{"compound": "CrMnNi₄Sn₂", "space_group": "R3̄m, rhombohedral", "method": "r2SCAN", "formation energy [eV/atom]": -0.16}
{"compound": "ZrPd₂Bi", "space_group": "P4/mmm, tetragonal", "method": "r2SCAN", "formation energy [eV/atom]": -0.57}
{"compound": "CaY₁₅O₂₄", "space_group": "C2, monoclinic", "method": "r2SCAN", "formation energy [eV/atom]": -3.76}
{"compound": "LaRuAsN", "space_group": "P4/nmm, tetragonal", "method": "r2SCAN", "formation energy [eV/atom]": -0.98}
{"compound": "BaCaGdSbO₆", "space_group": "C2/c, monoclinic", "method": "r2SCAN", "formation energy [eV/atom]": -2.85}
{"compound": "Ga₃AsSe₃", "space_group": "Cm, monoclinic", "method": "r²SCAN+rVV10", "formation energy [eV/atom]": -0.61}
{"compound": "Sc₂Fe₂In", "space_group": "C2/m, monoclinic", "method": "r2SCAN", "formation energy [eV/atom]": -0.11}
{"compound": "NbPd₆Au", "space_group": "P4/mmm, tetragonal", "method": "r2SCAN", "formation energy [eV/atom]": -0.33}
{"compound": "La₄AlGe₃", "space_group": "Pmm2, orthorhombic", "method": "r2SCAN", "formation energy [eV/atom]": -0.84}
{"compound": "BaNi₂Sn", "space_group": "R3̄m, rhombohedral", "method": "r2SCAN", "formation energy [eV/atom]": -0.30}
{"compound": "Pd₄CuIn₃", "space_group": "P4/mmm, tetragonal", "method": "r2SCAN", "formation energy [eV/atom]": -0.47}
{"compound": "TlAuCl₃", "space_group": "C2/m, monoclinic", "method": "r²SCAN+rVV10", "formation energy [eV/atom]": -0.78}
{"compound": "LaRhSn₃", "space_group": "P2/m, monoclinic", "method": "r2SCAN", "formation energy [eV/atom]": -0.68}
{"compound": "Li2CeAs2", "space_group": "P-3m1", "method": "r2SCAN", "formation energy [eV/atom]": -1.15}
{"compound": "Nb₂TeS₃", "space_group": "Pm, monoclinic", "method": "r²SCAN+rVV10", "formation energy [eV/atom]": -1.04}
{"compound": "Ba₂CuAmO₆", "space_group": "I4/mmm, tetragonal", "method": "r2SCAN", "formation energy [eV/atom]": -2.36}
{"compound": "Sr6Rh2Au", "space_group": "P-31m", "method": "r2SCAN", "formation energy [eV/atom]": -0.29}
{"compound": "Cu3SbTe4", "space_group": "I-42m", "method": "r²SCAN+rVV10", "formation energy [eV/atom]": -0.06}
{"compound": "C₉H₁₀AgNO₂", "space_group": "P2₁, monoclinic", "method": "r²SCAN+rVV10", "formation energy [eV/atom]": -0.22}
{"compound": "CuOsO₄", "space_group": "P2/c, monoclinic", "method": "r2SCAN", "formation energy [eV/atom]": -0.96}
{"compound": "NdCo4B", "space_group": "P6/mmm", "method": "r2SCAN", "formation energy [eV/atom]": -0.13}
{"compound": "CaCO3-IIIb", "space_group": "P-1", "method": "r2SCAN", "formation energy [eV/atom]": -2.43, "measured": "CaCO3 (limestone (calcite), R-3c): formation enthalpy = -1206.9 kJ/mol, or -2.5017 eV/atom (298.15 K)"}
{"compound": "NiFeSe4", "space_group": "P21/c", "method": "r2SCAN", "formation energy [eV/atom]": -0.30}
{"compound": "TlCo(SO₄)₂", "space_group": "C2/m, monoclinic", "method": "r²SCAN+U", "formation energy [eV/atom]": -1.45}